compound  symmetry  case  theory  result
Cu2AlBS4  I-4  Ni on Cu's site, site 2c at 0 0.5 0.25  HSE  trap level Et − Ev (+/0) 0.40 eV; donor ionization energy (+/0) 2.61 eV; acceptor ionization energy (0/-) 2.68 eV; trap depth Ec − Et (0/-) 0.33 eV
stannite Cu2ZnGeSe4  I-42m  Al on Zn's site  HSE  trap level Et − Ev (+/0) 0.93 eV; donor ionization energy (+/0) 0.00 eV
cubic HfRh3B(110) slab  Pm-3m  terminated by 2 Rh, with HfRhB beneath  r²SCAN  vacuum work function 4.0 eV
rhombohedral Ba3V2Se8(0001) slab  R-3m  Ba-terminated, with 3 Se beneath, from the bulk band edges  HSE  VBM depth below vacuum 4.2 eV